Computed values

ScGe3N5 in P21/m; r²SCAN; ρ_calc: 4.83 g/cm³; ΔE vs. competing phases: 53 meV atom⁻¹; crystal binding energy relative to isolated atoms: 4.96 eV per atom
Ir₂CrO₇ in P1̄; r2SCAN+rVV10; ρ_calc: 8.96 g/cm³; ΔE vs. competing phases: 64 meV atom⁻¹; crystal binding energy relative to isolated atoms: 5.11 eV per atom; total density of states (TDOS) at E_F: 0.38 per eV per atom
Ge₂RuO₆ in P3̄1m; r²SCAN; ρ_calc: 6.52 g/cm³; ΔE vs. competing phases: 112 meV atom⁻¹; crystal binding energy relative to isolated atoms: 4.95 eV per atom
InCu₄Y in F4̄3m; r²SCAN; ρ_calc: 8.22 g/cm³; crystal binding energy relative to isolated atoms: 3.99 eV per atom; total density of states (TDOS) at E_F: 0.035 per eV per atom
Mg₄Y₂C₃Se in P2/c; r²SCAN; ρ_calc: 3.49 g/cm³; ΔE vs. competing phases: 86 meV atom⁻¹; crystal binding energy relative to isolated atoms: 4.53 eV per atom; total density of states (TDOS) at E_F: 0.31 per eV per atom
Zn2FeScO5 in P3m1; r2SCAN+U; ρ_calc: 4.97 g/cm³
HfBa₃Se₅ in P4/ncc; r²SCAN; ρ_calc: 5.60 g/cm³; ΔE vs. competing phases: 66 meV atom⁻¹; crystal binding energy relative to isolated atoms: 4.87 eV per atom
LaSnTaO6 in P312; r2SCAN+rVV10; ρ_calc: 6.98 g/cm³; ΔE vs. competing phases: 80 meV atom⁻¹; crystal binding energy relative to isolated atoms: 6.63 eV per atom
Os₅TaTh₂O₂ in I4/mmm; r²SCAN; ρ_calc: 15.60 g/cm³; ΔE vs. competing phases: 334 meV atom⁻¹; crystal binding energy relative to isolated atoms: 7.69 eV per atom; total density of states (TDOS) at E_F: 0.90 per eV per atom
Rh₂As in Fm3̄m; r²SCAN; ρ_calc: 10.11 g/cm³; ΔE vs. competing phases: -116 meV atom⁻¹; crystal binding energy relative to isolated atoms: 5.11 eV per atom; total density of states (TDOS) at E_F: 0.34 per eV per atom
SbSiTe₂ in P3̄m1, spin polarization neglected; r2SCAN+rVV10; ρ_calc: 5.52 g/cm³; crystal binding energy relative to isolated atoms: 3.12 eV per atom; total density of states (TDOS) at E_F: 0.049 per eV per atom
NiCoVMg₃ in F4̄3m; r²SCAN; ρ_calc: 4.31 g/cm³; ΔE vs. competing phases: 34 meV atom⁻¹; crystal binding energy relative to isolated atoms: 3.28 eV per atom; total density of states (TDOS) at E_F: 0.42 per eV per atom